Calculated properties

r²SCAN+rVV10 gives a Pt(110) (Fm3̄m)/Ag₃PSe₄(010) (Pmn2₁) junction (remark: this method failed a lab check: work of separation) an ideal work of separation of 1.94 J/m2. r²SCAN+rVV10 with HSE06 band edges gives a FeSi(100) (P2₁3)/Hf₂N₂S(0001) (P3̄m1) heterostructure a ΔEv (film relative to the substrate) of 0.444 eV and a ΔEc (film relative to the substrate) of 0.150 eV. r²SCAN+rVV10 gives an AlGaAs₂(100) (P4̄m2) [zincblende (110)]/CeO₂(110) (Fm3̄m) junction an ideal work of separation of 1.94 J/m2, a closest atomic contact across the interface of 1.77 Å and an interfacial dipole energy of 1.76 eV. r²SCAN+rVV10 predicts that a NbPd₃(001) (I4/mmm)/NbBO₄(110) (I4₁/amd) junction has a closest atomic contact across the interface of 1.98 Å and an interfacial dipole energy of -0.708 eV. HSE06 with r²SCAN's spin-orbit shift gives PdSe2 on HfS2 a calculated band gap Eg of the bottom layer of 2.01 eV and a calculated band gap Eg of the top layer of 2.25 eV. r²SCAN+rVV10 predicts that an Au(111) (Fm3̄m)/Dy₂O₂Te(103) (I4/mmm) junction has a closest atomic contact across the interface of 2.39 Å and an interfacial dipole energy of 1.42 eV. HSE06 with r²SCAN's spin-orbit shift predicts that the MoTe₂/HfNCl vdW heterojunction has a calculated band gap Eg of the bottom layer of 3.37 eV and a calculated band gap Eg of the top layer of 1.37 eV. r²SCAN+rVV10 predicts that an Ar(111) (Fm3̄m)/AgInO₂(011̄2) (R3̄m) junction, coincidence cell 3 has an ideal work of separation of 0.207 J/m2, a closest atomic contact across the interface of 3.23 Å and an interfacial dipole energy of -0.374 eV.